Simulation summary

DFT-LDA run on zinc blende Al0.67Sc0.33N with Gd on 4.17% of the cation sites, stress-free, one quasi-random Al30Sc16Gd2N48 cell (remark: not checked against measurements) finished: energy difference from the wurtzite phase, E − E_wurtzite = 122.5 meV per formula unit